DFT results

r²SCAN run on GaAl7N8 (Cm), Gd on Al's site, an ordered alloy, on the 2a site with 4 N neighbours at a mean 1.90 Å finished: Bader charge of the Gd atom in charge state 0 = 1.87 e